Computed values

ZnInGaO4 (space group R3m), F on O's site, ordered model, (1 Ga + 3 Zn)-coordinated O site, charge +1, no free-carrier scattering, 1e20 defects/cm³ by HSE06 (partly with r²SCAN force constants) + T-matrix and Boltzmann transport (remark: the same calculation in r2SCAN missed its lab check on dopants that give free carriers; the defect's scattering is probably a little low; the real, disordered material conducts heat much less well) => phonon thermal conductivity normal to the c-axis at 300 K 24.5 W m-1 K-1, lattice thermal conductivity along the c axis at 300 K 16.9 W m-1 K-1
Ni2Si (space group Pnma), (101) facet, outer planes as cut: Ni/Ni/Si/Ni at depths of 0.0/0.9/1.1/1.4 Å, axes: 5.0 × 3.7 × 7.0 Å by rev-vdW-DF2 (remark: not checked against measurements) => γ_surf (at mid-range chemical potentials) 2.5 J/m2, γ_surf (Si-poor limit) 2.4 J/m2, γ_surf (Si-rich limit) 2.6 J/m2
amorphous indium-gallium oxide (1:5 In:Ga), O atom (bonded to 1 In and 2 Ga; 2.89 Å from the defect) at an O vacancy holding one H (charge -1; as H on metal; the missing O was bonded to 3 Ga; nearest metals Ga at 1.8 Å, Ga at 1.9 Å, Ga at 2.2 Å, Ga at 3.3 Å and Ga at 3.9 Å) by LAK on r²SCAN geometries (remark: such values missed their lab check; a learned potential made the glass; metals trap two of the electrons, and in HSE06 such forms are almost never as stable as charge +1) => NQCC C_Q for ¹⁷O 4.67 MHz
H3O⁺-mediated Si–N hydrolysis in the SiN_x cluster model Si(NH2)2F-NHSiH3 in aqueous acid, 4 added explicit waters, c(etchant) = 1 mol/L, along the associative path by ωB97M-V/SMD//B3LYP-D4 (remark: this method missed its lab check; in ωB97M-V/SMD it lies below a neighboring minimum, so is no barrier from that side) => Gibbs energy ΔG of transition state 2 (transfer of hydrogen) relative to the infinitely separated reactants at 25 °C -19.6 kJ/mol
the reaction CHOH* → COH* + H* on Si-terminated C49-TiSi2(021) (axes a < c < b) by RPBE//rev-vdW-DF2 (remark: not checked against measurements) => reaction energy at infinite separation of the adsorbed species -0.13 eV
In2O3 with an amorphous structure, In atom (with a share of the trapped electrons; neighbours O at 2.16, 2.19, 2.24, 2.28 and 2.36 Å; nearest metal In at 3.07 Å; 1.8 Å from the defect) at an O vacancy (charge 0; the missing O was bonded to 4 In; nearest metals In at 1.6 Å, In at 1.8 Å, In at 2.4 Å, In at 2.5 Å and In at 3.7 Å) by r2SCAN (remark: such values missed their lab check, which had only other elements; a learned potential made the glass) => ¹¹⁵In quadrupolar coupling constant C_Q 133 MHz, EFG asymmetry parameter η 0.58
wurtzite AlN (space group P6_3mc), native N interstitial next to H at an interstitial site, charge +1, spin 1/2, about C1 symmetry, nucleus: N with 1 N at 1.34 Å and 2 Al at 1.85 to 1.86 Å, part of the defect and with the most spin by HSE06 => isotropic part of the nitrogen-14 hyperfine tensor 23.8 MHz, nitrogen-14 anisotropic hyperfine parameter (A∥ − a)/2 34.1 MHz, CQ(¹⁴N) -4.97 MHz, EFG asymmetry parameter η 0.13, Voronoi atomic spin population ρ 0.638 electrons, l = 0 projected spin population in the atom's PAW sphere 0.016 electrons
the reaction WOF4(g) + 4 SiH3CH3(g) → WSi2(s) + 2 SiF2(g) + CO(g) + 15/2 H2(g) + 3 CH3(g) by rev-vdW-DF2 (remark: this method missed its lab check, putting depositions too far uphill) => reaction energy (electronic) 7.69 eV, Gibbs free energy change at 200 °C for gaseous reactants and products each at 1 bar 1.64 eV, Gibbs free energy change at 300 °C for gaseous reactants and products each at 1 bar 0.57 eV, Gibbs free energy change at 400 °C for gaseous reactants and products each at 1 bar -0.51 eV
a shorted capacitor of wurtzite ZnO (0001) between Au(111) electrodes, 8 cation planes thick, fcc Au strained to fit the film, abrupt single-domain model, at the interface that the polarization points toward by r²SCAN+rVV10 (remark: not checked against measurements; an electrode reconstructed) => areal number density of film Zn to electrode Au contacts 25.9 per nm², smallest interatomic separation between film-side Zn and electrode-side Au 2.60 angstrom, average contact length d_avg from zinc in the film to gold in the electrode 2.77 angstrom
the aqueous cleavage of the Si-O bond of Si(CH3)2(OH)-OSi(OH)3 (a cluster model of a low-k organosilicate) by HF, 3 further explicit waters, etchant at 1 mol/L, associative path by LC-ωPBE-D3(BJ)/SMD//B3LYP-D4 (remark: this method missed its lab check; the change with temperature is unreliable) => decadic logarithm of the Eyring–Polanyi rate per bond in s⁻¹ at 80 °C with etchant at 1 mol dm⁻³ -1.8
amorphous TiO2 surface with OH groups at a density of 4.1 nm⁻², following the adsorption step Ru(PhEt)(Et-chd) + O-H* → O-Ru(PhEt)(Et-chd·H)*, reaction Ru(PhEt)(Et-chd·H)* + H2 → RuH(PhEt)(Et-chd·H)* + H* (with that H on an atom that held the fragment), 1.46 nm² of surface per supercell by r²SCAN+rVV10 (remark: a product has no bond to the surface, and might desorb; one patch of a glass that a learned potential made; other bonds change too; the precursor's own reaction is doubtful) => H–O bond length of the newly formed bond in the product 0.99 angstrom, Ru–H bond length of the newly formed bond in the product 1.60 angstrom
alpha-SnO, Nb-for-Sn substitution by r²SCAN+rVV10 with HSE06 band edges + a hydrogenic model with r²SCAN's band mass (remark: an unsure finite-size correction; less sure for a partly filled d or f shell; this method missed its lab check) => (1+/0) CTL above the VBM 0.26 eV, (1+/0) CTL below the CBM 0.01 eV
hydroxylated monoclinic HfO2(-111) surface with terminal and bridging OH densities of 2.3 and 2.3 nm⁻², respectively, reaction O-H* + O-ZnEt* → (O)2Zn* + C2H6 (later ligand exchange; following O-H* + ZnEt2 → O-ZnEt* + C2H6; the grafted Zn is bonded to one O and one OH of the surface), slab model with a 1.31 nm² lateral cell by r²SCAN+rVV10 => QTAIM (Bader) charge of the reacting O atom at the transition state -1.25 e, QTAIM (Bader) charge of the reacting H atom at the transition state 0.41 e, QTAIM (Bader) charge of the reacting Zn atom at the transition state 1.23 e, QTAIM (Bader) charge of the reacting C atom at the transition state -0.37 e
amorphous Si2N2O with 1.7 NH2, 3.4 OH and 3.4 NH per nm², reaction O-H* + BCl3 → O-BCl2* + HCl, 1.18 nm² cell, gas at 10 Pa by transition-state theory on ωB97M-V//r²SCAN+rVV10 (remark: not checked against measurements; its edge-sharing tetrahedra may be unusually reactive; one patch of a glass that a learned potential made; the adsorbed by-product has given its proton to another atom; the slab has a lower form) => Arrhenius activation energy for desorption of the gaseous product at 250 °C 0.51 eV, log10 of the first-order rate constant for desorption of the gaseous product in s⁻¹ at 250 °C 11.0
free-standing (101) slab of polar orthorhombic (Pca21) ZrO2 with 8 cation layers, polar direction c, 37 Å² surface cell with 1 H⁺ attached to the negative face and 1 NH2⁻ to the positive face by r²SCAN+rVV10 (remark: not checked against measurements) => effective coordination number in cation layer 1, counted from the positively polarized surface 5.3, effective coordination number in cation layer 2, counted from the positively polarized surface 6.4, effective coordination number in cation layer 3, counted from the positively polarized surface 6.8, effective coordination number in cation layer 4, counted from the positively polarized surface 6.7, effective coordination number in cation layer 5, counted from the positively polarized surface 6.7, effective coordination number in cation layer 6, counted from the positively polarized surface 6.8
dried a-SiO2 substrate with strained Si exposed at the surface and free OH at 1.4 groups/nm², (tert-butyl)phosphine adsorbed, A = 1.45 nm², P = 10 Pa by transition-state theory on optB88-vdW//r²SCAN+rVV10 (remark: not checked against measurements; one patch of a glass that a learned potential made; the slab has a lower form) => lg θeq for molecular adsorption at 250 °C, with no reactions considered -1.3
amorphous indium gallium zinc oxide with an atomic ratio of In:Ga:Zn = 1:3:6, Zn atom (with a share of the trapped electrons; neighbours O at 1.95, 2.02 and 2.27 Å; nearest metal In at 2.60 Å; 3.53 Å from the defect) at interstitial H (charge -1; as a hydroxyl; nearest metals Zn at 2.4 Å, Zn at 2.5 Å, Zn at 2.6 Å, Ga at 2.6 Å and Zn at 3.0 Å) by r²SCAN ΔSCF (remark: not checked against measurements; a learned potential made the glass; metals trap two of the electrons, and in HSE06 such forms are almost never as stable as charge +1; includes a lasting rearrangement of the glass; without the cell's charged background, about 0.2 eV higher per unit of positive charge) => ΔEB(Zn 2p) with respect to the pristine-film Zn average -0.03 eV
attack of aqueous HF, accompanied by HCl, that breaks the Si–Si bond of the Si cluster model Si(SiH3)2(OH)-SiH3, alternative to the most favorable pathway found, direct with no intermediate adduct, 3 additional explicit H₂O, 1 M preformed etchant complex by LC-ωPBE-D3(BJ)/SMD//B3LYP-D4 (remark: this method missed its lab check) => effective activation Gibbs energy at 25 °C (maximum rise above the lowest preceding minimum, reactants included) 145.4 kJ/mol
H/Si(110) (1 ML, one H on each top Si), C atom (in C3H9Si; bonded to 3 H and Si; one of 3 alike) of the adsorbed product of the step Si-H* + SiMe3(NMe2) → Si-SiMe3* + HNMe2, θ = 0.80 nm⁻² by HSE06 ΔSCF on r²SCAN+rVV10 geometries (remark: not checked against measurements; the product may have lower forms) => XPS chemical shift of C 1s with respect to C bonded to 3 H and one Si in gaseous (dimethylamino)trimethylsilane -1.02 eV
amorphous indium gallium zinc oxide with an atomic ratio of In:Ga:Zn = 1:1:4, Zn atom (bonded to 4 O; 2.93 Å from the defect) at interstitial H (charge +1; as a hydroxyl; nearest metals Ga at 2.5 Å, Zn at 2.5 Å, Zn at 2.5 Å, Zn at 2.6 Å and Zn at 2.9 Å) by r2SCAN (remark: such values missed their lab check; a learned potential made the glass) => C_Q(⁶⁷Zn) -16.7 MHz, EFG asymmetry parameter η 0.52
TaSi2 (space group P6_222), F diffusing interstitially, fast-diffusion direction, little anisotropy, 1 bar F2 atmosphere, dilute-limit model excluding compound formation by RPBE + harmonic transition-state theory on rescaled r²SCAN geometries and vibrations (remark: not checked against measurements) => base-10 logarithm of the permeability in atoms per meter per second at 100 °C -7.6, base-10 logarithm of the permeability in atoms per meter per second at 400 °C 3.8, base-10 logarithm of the permeability in atoms per meter per second at 800 °C 9.1
transition state of the gas-phase reaction HfCp2Cl2 + HOSiH2OSiH2OH → Hf(OSiH2OSiH2OH)CpCl2 + CpH, singlet path; second reactant: a molecular model of a pair of neighbouring silanols; surface modeled: silica by ωB97X-D3(BJ) => magnitude of the imaginary vibrational frequency 1248 1/cm, sum of Hirshfeld atomic charges Σq over the fragment from reactant 1 0.15 e
oxygen vacancy near the Si4O5N2/Si(001) interface, 2-coordinated site (all Si) in amorphous Si4O5N2, 0.4 Å away from interface 2 by TASK (remark: one site in one model; shallow levels aren't counted) => stable charge q for EV ≤ EF ≤ EC of Si 0.00 e
clean ruthenium (0001) surface, triethylaluminium adsorbed, 1.01 nm² of surface per supercell by r²SCAN+rVV10 => molecular adsorption energy, E(surface + molecule) − E(surface) − E(molecule) -2.96 eV
interstitial H near the interface of Hf0.5Zr0.5O2/SiO2 on Si(001), 6.5 Å into the Si from interface 1, the upper (001) face of Si against SiO2, bonded to 2 Si at charge +1, bonded to 1 Si at charge -1 by r2SCAN (remark: one site in one model; shallow levels aren't counted; its depth differs with its charge) => q(EF = E_VBM), Si 1 e, stable defect charge at the n-type limit of the Si gap (EF = E_CBM) -1 e
gas-phase dissociation V(NEtMe)4⁺ → V(NEtMe)3 + NEtMe⁺ (rearranged) by ωB97M-V//ωB97X-D3(BJ) (remark: not checked against measurements) => dissociation energy at 0 K 2.03 eV
aqueous cleavage of the Ge-Ge bond of Ge(OH)2-Ge on an edge of a ten-atom cage cut from germanium and capped with H, as on a (100) face (a cluster model of germanium) by HF, 3 added explicit waters, c(etchant) = 1 mol/L, along the associative path by PBE0-D3(BJ)/SMD//B3LYP-D4 (remark: this method missed its lab check) => free energy of the pre-reaction complex with respect to the isolated reactants at 25 °C 6.3 kJ/mol, free energy of activation from the separated reactants to the first transition state at 25 °C (Ge–F bond formation with 2 hydrogen transfers) 69.5 kJ/mol, ΔG for forming the first intermediate, an adduct, from the separate reactants at 25 °C 70.2 kJ/mol, Gibbs free energy of TS2 (Ge–Ge bond cleavage) relative to the separated reactants at 25 °C 116.9 kJ/mol, free energy of intermediate 2, with the bond cleaved and a new group on the centre, relative to the isolated reactants at 25 °C 112.9 kJ/mol, free energy of the third intermediate, with the bond cleaved and a new group attached to the centre, with respect to the isolated reactants at 25 °C 120.9 kJ/mol
superlattice of alternating (001) layers of anatase TiO2 and SnO2, 2 and 2 cation planes in turn, stress-free, space group Pmma, the ideal anatase cell's axes a ≤ b, single domain at 0 K and fixed strain by r²SCAN+rVV10 with PBEsol's Born charges and ε∞ (remark: this method missed its lab check) => relative permittivity perpendicular to the layers, evaluated between ±1 MV/cm 13.6, induced dipole moment per unit volume perpendicular to the layers at 1 MV/cm 1.12 μC/cm2, stored energy density at an out-of-plane field of 1 MV/cm 0.56 J/cm³
RuSi (space group Pm-3m), Cl at an interstitial site, Cl2 partial pressure of 1 bar, provided no compound precipitates by PBEsol on rescaled r²SCAN geometries (remark: not checked against measurements; the small cell strains the interstitial, raising its energy) => common logarithm of the equilibrium Cl-to-host atom ratio in solid solution at 100 °C -119.2, common logarithm of the equilibrium Cl-to-host atom ratio in solid solution at 400 °C -68.1, common logarithm of the equilibrium Cl-to-host atom ratio in solid solution at 800 °C -44.4
clean tungsten (110) surface, reaction Mo(C6H6)2 → C12H11Mo* + H* (by C-H scission) at a full inhibitor layer of acetylacetone (enol) (bound by Hacac → C5H7O2* + ½ H2; 2.7 per nm²), less one molecule per cell,, 1.48 nm² of surface per supercell by r²SCAN+rVV10 (remark: not checked against measurements; a spectator ligand has slipped on or left its metal; a structure isn't fully relaxed; other bonds change too) => transition-state energy relative to the separated reactants -1.48 eV, ΔETS = ETS(with inhibitor) − ETS(without inhibitor), best site on each surface 2.36 eV, adsorbed-product state energy with respect to the isolated reactants -2.51 eV
fluorinated w-ZnO(10-10) (11.9 F/nm²), reaction Zn* + 2 F* + H2(g) → Zn vacancy + ZnHF(g) + HF(g) at a top Zn atom (originally bonded to 4 F and 1 O), periodic surface cell, 1.34 nm² in area by HSE06-D3(BJ)//r²SCAN+rVV10 (remark: r2SCAN+rVV10 missed its lab check on which materials etch; the surface is metastable, as it has a lower form) => overall reaction energy per atom removed 2.74 eV
4H-SiC, vacancy on the C sublattice next to a B-for-C substitution, energetically preferred configuration in each charge state by DD-r²SCAN (remark: not checked against measurements) => (1+/0) CTL above the VBM 2.07 eV, pressure coefficient of the (+1/0) charge transition level with respect to the valence band edge -5 meV/GPa, ∂(E_CBM − ε(+1/0))/∂P 8 meV/GPa